Computed values

Task: estimate the r²SCAN with half a core hole result for an O atom (neighbours Ga at 1.93 Å (which has 4 O), Zn at 2.09 Å (5 O), In at 2.15 Å (5 O), In at 2.18 Å (6 O)) in a-InGaZnO (In:Ga:Zn = 5:1:3) (defect-free, melt-quenched sample 2, broadened by 1 eV, energy scale aligned to the experimental peak of ZnO) (remark: such values missed their lab check; a learned potential made the glass).
Answer: E_onset (O K-edge, σ = 0.25 Mb) 532.08 eV, center of mass of the O K-edge XAS spectrum between 528 and 548 eV 538.60 eV, O K-edge NEXAFS peak position (1st of 2) 536.7 eV and O K-edge photoabsorption peak location (no. 2 of 2) 539.5 eV

Q: What does RPBE on rescaled rev-vdW-DF2 geometries give for substitutional Sc at the Zr site 1.1 Å below the Si-terminated ZrSi2(021) surface (c < a < b setting) (remark: the same calculation in rev-vdW-DF2 missed its lab check on pure metals)?
A: The ΔE_sub (Sc from Sc(s), Zr to Zr(s)) is 0.21 eV and the segregation energy E_seg with respect to the same type of site at a depth of 4.6 Å (negative if this site is favoured) is -0.21 eV.

Q: What does hybrid DFT (HSE06) give for N_O-H complex near the a-Al2O3/a-InGaZn4O7 interface (within non-crystalline InGaZn4O7, 6.4 Å from interface no. 1) (remark: one site in one model; shallow levels aren't counted; includes a wider rearrangement of the stack; a more oxidized form may be more stable)?
A: The stable charge state q at EF = EV (amorphous InGaZn4O7) is 6 e.

Task: estimate the optB88-vdW on rev-vdW-DF2 geometries result for an ordered monolayer of the alcohol C8H18O (R-OH → RO* + H*, R = octyl, H* on a surface anion) on bare w-ZnO(10-10) (4.47 molecules/nm², 3 per cell) (remark: this kind of calculation missed its lab check; such changes were mostly too negative; protons moved, so the layer isn't quite the equation's product).
Answer: change in work function after coating, taken as the vacuum-level step with band bending neglected -1.00 eV

Q: What does HSE06 on r²SCAN geometries give for a Zn atom (bonded to 4 O; 3.38 Å from the defect) at an O vacancy (charge +2; the missing O was bonded to 2 Ga and 1 Zn; nearest metals Ga at 2.1 Å, Zn at 2.6 Å, Zn at 3.0 Å, Ga at 3.3 Å and Zn at 3.4 Å) in amorphous gallium-zinc oxide (1:5 Ga:Zn) (remark: such values missed their lab check; a learned potential made the glass)?
A: The ⁶⁷Zn C_Q is 23.5 MHz.

Task: estimate the r²SCAN+rVV10 result for rock salt Al0.75Sc0.25N with Be on 8.33% of the cation sites and O on 8.33% of the anion sites (stress-free, one quasi-random Al32Sc12Be4N44O4 cell) (remark: this method missed its lab check).
Answer: relative energy (wurtzite phase = 0) 162.1 meV per formula unit

Task: estimate the HISS result for a Si dangling bond (backed by three Si, a centre of the Pb family) near the interface of SiO2 on Si(001) (model 3) (0.9 Å into the Si from interface 1, total charge 0, reaction: Si-H + H2O → Si-OH + H2) (remark: one path at one site in one model; not checked against measurements).
Answer: energy of the transition state with respect to a lone neutral passivated site and a free H2O molecule 1.68 eV and final-state energy relative to the isolated neutral passivated site and gas-phase H2O -0.26 eV

Q: What does ωB97M-V/SMD//B3LYP-D4 give for the second transition state in the aqueous cleavage of the Si-O bond of Si((CH2)3NH2)(OH)2-OSiH3 (a cluster model of a low-k film or a silane's monolayer) by H3PO4 (3 further explicit waters, etchant at 1 mol/L, associative path; at this point: Si-O breaks and H transfer)?
A: The Wiberg bond index of the Si–O bond to the leaving group is 0.39, the q_IAO(central Si) is 1.76 e and the intrinsic atomic orbital (IAO) charge of the departing oxygen is -0.93 e.

Task: estimate the r²SCAN+rVV10 result for the nonpolar orthorhombic Pbcn polymorph of Hf0.25Zr0.75O2 at an Ti cation fraction of 3.12% (0 GPa, Zr24Hf7TiO64 quasirandom supercell, single configuration) (remark: not checked against measurements).
Answer: energy difference from the polar Pca2_1 phase, E − E(Pca2_1) 87.7 meV per formula unit

Task: estimate the rev-vdW-DF2 result for an ordered monolayer of the carboxylic acid C7H5F9O2 (R-COOH → RCOO* + H*, R = 1H,1H,2H,2H-perfluorohexyl, H* on a surface anion) on bare rutile TiO2(110) (3.49 molecules/nm², 2 per cell) (remark: this kind of calculation missed its lab check; sensitive to the slab's thickness; such changes were mostly too negative; protons moved, so the layer isn't quite the equation's product).
Answer: change in work function after coating, taken as the vacuum-level step with band bending neglected 0.20 eV

Q: What does LAK ΔSCF on r²SCAN geometries give for a-InGaZnO (In:Ga:Zn = 1:3:2) (defect-free) (remark: such values missed their lab check; a learned potential made the glass)?
A: The Δ(mean ΔBE O 1s − In 3d) vs crystalline In2O3, highest among 8 quenched samples is 0.44 eV, the 1σ dispersion over 8 quenched configurations of the change in the site-averaged BE difference, O 1s minus In 3d is 0.12 eV, the shift of the mean BE(O 1s) − BE(Zn 2p) versus crystalline ZnO, averaged over 8 quenched samples is -0.23 eV, the minimum over 8 quenched samples of the change in the average O 1s minus Zn 2p binding-energy separation relative to crystalline ZnO is -0.32 eV, the Δ(mean ΔBE O 1s − Zn 2p) vs crystalline ZnO, highest among 8 quenched samples is -0.11 eV and the 1σ dispersion over 8 quenched configurations of the change in the site-averaged BE difference, O 1s minus Zn 2p is 0.08 eV.

Task: estimate the r²SCAN ΔSCF on HSE06 geometries result for a Ga atom (bonded to 4 O at 1.84 to 1.87 Å; 2.4 Å from the defect's centre; 2.3 Å into the amorphous InGa3Zn2O8 from the interface) at an O vacancy with added H (charge +3; 4.2 Å into the amorphous InGa3Zn2O8 from the interface) in a stack of non-crystalline HfO2 layer over a non-crystalline InGa3Zn2O8 underlayer (remark: atoms' shifts narrowly missed their lab check; one small model of the interface; includes a wider rearrangement of the stack; atoms move off their sites; the passivant doesn't stay bonded at the defect).
Answer: ΔBE(Ga 2p) vs. the interior mean of defect-free amorphous InGa3Zn2O8 1.05 eV

Task: estimate the r²SCAN+rVV10//rev-vdW-DF2 result for SiH2I adsorbed on Si-terminated IrSi(011) (axes b < a < c) precovered with 5.1 F per nm² (1.57 nm² cell) (remark: the same calculation in rev-vdW-DF2 missed its lab check on clean surfaces; a bond is so stretched that an adsorbate may be little more than its pieces; an adsorbed state may be short-lived).
Answer: ΔE_form with SiH4, HI and H2 gases as the energy reference -3.18 eV

Q: What does r²SCAN on HSE06 geometries give for a pair made of oxygen-site nitrogen and oxygen-site nitrogen in rutile SnO2 (charge +2, spin 1, about C1 symmetry, nucleus: Sn with 5 O at 2.00 to 2.06 Å and 1 N at 2.26 Å, 3.17 Å from the atom with the most spin)?
A: The net spin within the atom's Voronoi cell is 0.028 electrons.

Task: estimate the ωB97X-D3(BJ) result for the gas-phase formation of WH2Cl4 and AlH2Cl from WHCl5 and AlH3 via ligand exchange.
Answer: new W–H bond length in the first product 1.66 Å, Mayer bond order of the new W-H bond in the first product 0.90, Hirshfeld atomic charge of tungsten in product 1 0.48 e, new Al–Cl bond length in the second product 2.10 Å, Al-Cl Mayer BO (bond formed, product 2) 1.18 and Al Hirshfeld charge (product 2) 0.52 e

Task: estimate the r²SCAN+rVV10 result for the removal of one surface atom as WOCl4(g) on (2×1) O/W(110) surface (1/2 ML O in 3-fold hollows) with an additional 14.2 adsorbed Cl per nm² (lateral cell area of 1.13 nm²) (remark: not checked against measurements; a rebuilt layer, which a real surface needn't reach; an upper bound).
Answer: energy cost of removal at the easiest site found, with any ligands abstracted from the surface 2.17 eV

Q: What does r²SCAN+rVV10//rev-vdW-DF2 give for the reaction Ru(acac)2* + O* → Ru(acac)* + CH3C(O)2CHC(CH3)O* on Ru(10-11) (acac: acetylacetonate) (remark: this method puts whole depositions too far uphill; close to its periodic image, so may depend on the cell's size)?
A: The reaction energy with each species adsorbed separately is 0.38 eV.

Task: estimate the rev-vdW-DF2 result for the band of the bend of OH bonded to Si (mixed with the rock of CH3 bonded to Si; the lower in wavenumber of 2 such; one mode per cell) at the reacting site after the step O-H* + SiMe3(NMe2) → O-SiMe3* + HNMe2 on α-quartz SiO2(0001) with 9.7 geminal silanols per nm² (1.4 nm² cell) (remark: such values missed their lab check in r2SCAN+rVV10; the product may have lower forms).
Answer: ν̃_harm 839 cm-1

Q: What does r²SCAN with a full core hole give for an O atom (neighbours Ga at 1.96 Å (which has 5 O), Zn at 2.06 Å (5 O), In at 2.11 Å (5 O), In at 2.32 Å (5 O); 2.42 Å from the defect) at an O vacancy (charge +2; the missing O was bonded to 2 In, 1 Ga and 1 Zn; nearest metals In at 2.1 Å, Ga at 2.2 Å, In at 2.3 Å, Zn at 2.6 Å and In at 3.2 Å) in a-InGaZnO (In:Ga:Zn = 2:3:1) (broadened by 1 eV, energy scale aligned to the experimental peak of ZnO) (remark: such values missed their lab check; a learned potential made the glass)?
A: The E_onset (O K-edge, σ = 0.25 Mb) is 531.90 eV, the center of mass of the O K-edge XAS spectrum between 528 and 548 eV is 538.37 eV, the O K-edge NEXAFS peak position (1st of 2) is 535.0 eV and the O K-edge photoabsorption peak location (no. 2 of 2) is 537.5 eV.

Task: estimate the HSE06 on r²SCAN geometries result for an O vacancy (charge +1) in amorphous indium-gallium oxide (1:1 In:Ga) (remark: not checked against measurements; a learned potential made the glass; such forms are almost never the stable ones; some sites may ionize in a larger cell; some sites aren't minima in HSE06).
Answer: standard deviation σ of the entire electron paramagnetic resonance spectrum due to indium, gallium and hydrogen hyperfine splittings, mean of 27 sites 231.3 mT, total In, Ga and H hyperfine broadening of the ESR signal (1σ), lowest of 27 sites 48.1 mT, largest overall EPR linewidth (standard deviation) from In, Ga and H hyperfine interactions across 27 sites 819.3 mT and 1σ dispersion across 27 sites of the root-mean-square width of the complete electron paramagnetic resonance spectrum from In, Ga and H hyperfine couplings 205.8 mT

Task: estimate the rev-vdW-DF2 with HSE06 band edges result for La on Zn's site in zinc-blende ZnS (F-43m) (with the pure elements as reservoirs) (remark: not converged with the cell's size; not checked against measurements).
Answer: defect formation energy at mid-gap -1.23 eV and q minimizing the formation energy E_f(q) at EF = Eg/2 above the VBM 1 e

Task: estimate the r²SCAN on r²SCAN+rVV10 geometries result for reacted LaCp3 (split into C10H10La (on Cu) and C5H5 (on Cu)) on adsorbate-free Cu (111) facet (adsorbed at an areal density of 1.14/nm²) (remark: other products may be lower).
Answer: Φ (with adsorbate) 3.70 eV

Task: estimate the DFT (r2SCAN) result for a Zn atom (bonded to 4 O; 3.67 Å from the defect) at interstitial H (charge -1; as H on metal; nearest metals Zn at 1.6 Å, Zn at 1.6 Å, Zn at 2.6 Å, Zn at 2.7 Å and Zn at 2.9 Å) in amorphous indium-zinc oxide (1:5 In:Zn) (remark: such values missed their lab check; a learned potential made the glass; the structure isn't a minimum in HSE06; usually not the lowest form at this charge; includes a lasting rearrangement of the glass).
Answer: ⁶⁷Zn C_Q 30.8 MHz and EFG tensor asymmetry 0.38

Task: estimate the DFT (r2SCAN) result for an O atom (bonded to 4 In; 2.99 Å from the defect) at interstitial H (charge -1; as a hydroxyl; nearest metals In at 2.6 Å, In at 2.6 Å, In at 2.8 Å, In at 2.9 Å and Zn at 2.9 Å) in amorphous In-Ga-Zn oxide (In:Ga:Zn = 10:1:1) (remark: not checked against measurements; a learned potential made the glass; metals trap two of the electrons, and in HSE06 such forms are almost never as stable as charge +1; includes a lasting rearrangement of the glass; without the cell's charged background, about 0.2 eV higher per unit of positive charge; with the core hole its sign may differ).
Answer: initial-state O 1s core-level binding energy shift relative to the O average in the defect-free film 0.08 eV and ΔEB(O 1s, initial state) with respect to the same site in the defect-free cell 0.04 eV